Computed values

According to r2SCAN+rVV10, SiBr4 adsorbed on bare C54-TiSi2(001) (coverage 0.64 per nm², intact) (remark: partly dissociated, with a bond stretched by over 18%; the thin slab distorts; the surface is metastable, as it has a lower form; at best metastable, as a reacted form is lower in r2SCAN+rVV10) has an adsorbate net charge from Bader analysis of -1.16 e and an adsorption-induced work function change of 0.65 eV.
According to rev-vdW-DF2, W(OH)F$_{4}$ adsorbate on the silicon-terminated (112) face of tetragonal-phase WSi$_{2}$ (remark: some starts fell apart, so it may be short-lived) has a q$_{ads}$ (Bader) of -1.23 e, an adsorbate-induced work function change, one adsorbate per 1.24 nm² of 0.47 eV and a highest-frequency harmonic mode of the adsorbate of 3578 cm^-1.
At the rev-vdW-DF2 level, cyclo[C(CHCH3)CHCH(O)CHCH] adsorbed on Ru(10-11) shows a q$_{ads}$ (Bader) of -1.03 e, an adsorbate-induced work function change, one adsorbate per 0.93 nm² of -0.98 eV and a highest-frequency harmonic mode of the adsorbate of 3051 cm^-1.
At the rev-vdW-DF2 level, MoO(OH)I2 adsorbed on Mo(110) shows a q$_{ads}$ (Bader) of -1.99 e, an adsorbate-induced work function change, one adsorbate per 1.12 nm² of -0.80 eV and a highest-frequency harmonic mode of the adsorbate of 3599 cm^-1.